Simulation summary

LDA run on SrNiO2 in Cmcm, spins alternating (100) planes finished: magnetic moment = 0.00 μB/atom
r2SCAN run on Mn2CoNi in No. 47, at 12 GPa finished: magnetic moment = 0.31 μB/atom